nitrogen dangling bond with two Si neighbours and one Ga neighbour plus an added F atom, near the interface of Si3N4 grown on the polar faces of Al0.25Ga0.75N, 1.3 Å into the amorphous Si3N4 from interface 1, the metal face, (0001), of Al0.25Ga0.75N against Si3N4
functional: HISS
remark: one site in one model; the site was built around H, so may be tight; a lower structure may be missing; the passivant doesn't stay bonded at the defect; the defect moves or rebonds away from this site; not checked against measurements
binding energy Eb referenced to an isolated F atom, positive for a bound state, with the defect charge unchanged at -1: 2.24 eV
binding energy relative to an isolated F atom with the Fermi level at midgap of Al0.25Ga0.75N (positive = bound): 2.64 eV
F removal energy referenced to the free atom at EF = Ev + Eg of Al0.25Ga0.75N (positive if bound): 4.94 eV

Si dangling bond (backed by three O) with added F near the interface of SiO2 on Si0.5Ge0.5(001) strained to Si, 3.2 Å into the amorphous SiO2 from interface 2
functional: r2SCAN meta-GGA
remark: one site in one model; the site was built around H, so may be tight; a lower structure may be missing; not checked against measurements
binding energy Eb referenced to an isolated F atom, positive for a bound state, with the defect charge unchanged at 0: 7.04 eV
F BE w.r.t. isolated atom (Fermi level at Si0.5Ge0.5 VB maximum, positive = bound): 7.04 eV
binding energy relative to an isolated F atom with the Fermi level at midgap of Si0.5Ge0.5 (positive = bound): 7.04 eV
F removal energy referenced to the free atom at EF = Ev + Eg of Si0.5Ge0.5 (positive if bound): 7.04 eV